{"compound": "R-3m RbHoO2(0001) on Pbcm TlF(001)", "method": "r²SCAN+rVV10", "work of separation [J/m²]": 0.228, "shortest distance across [Å]": 3.08, "interface dipole [eV]": -1.17}
{"compound": "GaPO4 (10-10) covered by Ni2Ge (001)", "method": "r²SCAN+rVV10", "shortest distance across [Å]": 1.90, "interface dipole [eV]": 0.241}
{"compound": "Nd2O2Te (103) covered by La2O2Te (103)", "method": "r²SCAN+rVV10", "work of separation [J/m²]": 1.75, "shortest distance across [Å]": 2.35, "interface dipole [eV]": -0.208}
{"compound": "InOBr on WSi2N4", "method": "HSE06 with r²SCAN's spin-orbit shift", "calculated lower sheet's gap [eV]": 2.73, "calculated upper sheet's gap [eV]": 3.65}
{"compound": "Pb (111)/LiTaO3 (11−20) (lithium niobate type) interface", "method": "r²SCAN+rVV10", "spacing [Å]": 2.42}
{"compound": "Ag3AsS4 (010)/CuInS2 (101) heterostructure", "method": "r²SCAN+rVV10 with HSE06 band edges", "valence offset (film less substrate) [eV]": -0.159, "conduction offset (film less substrate) [eV]": 0.241}
{"compound": "CuAu (101)/Mg-ended KMgF3 (001) (cubic perovskite type) interface", "method": "r²SCAN+rVV10 with HSE06 band edges", "electron barrier [eV]": 4.84}
{"compound": "P63/mmc Cr2AlC(0001) on P63mc CdS(0001)B, fit 2", "method": "r²SCAN+rVV10", "remark": "this method failed a lab check: work of separation", "work of separation [J/m²]": 3.36}